[r2SCAN] rhombohedral zirconium aluminum carbide (Zr2Al4C5) [R-3m, No. 166], H interstitial defect (H(i)): binding energy of one added H atom = 0.21 eV, volume that one added H atom takes up = 1.3 Å³, change of the cell's net moment with one H atom added = 0.00 μB
[r2SCAN] cubic Ti7SiN8 [Fm-3m, No. 225], H interstitial defect (H(i)): binding energy of one added H atom = -1.60 eV, volume that one added H atom takes up = 4.7 Å³, change of the cell's net moment with one H atom added = 0.00 μB
[r2SCAN+rVV10] rock-salt dysprosium bismuthide, H interstitial defect (H(i)) (remark: 4f moments left out): binding energy of one added H atom = -0.77 eV, volume that one added H atom takes up = -0.6 Å³, change of the cell's net moment with one H atom added = 0.00 μB
[r2SCAN] ErCoGa [Pnma], interstitial H (remark: 4f moments left out): binding energy of one added H atom = 0.24 eV, volume that one added H atom takes up = 0.4 Å³, change of the cell's net moment with one H atom added = 0.22 μB